First-principles data

According to PBEsol, LiSiGeAs$_3$ in Cc has a formation energy of -0.15 eV atom⁻¹.
According to PET-MAD-S 1.6 (machine-learned potential), Zn_Hg in stannite-type Cu2HgSnTe4 (site fraction 1/4) has a substitutional energy of -0.68 eV.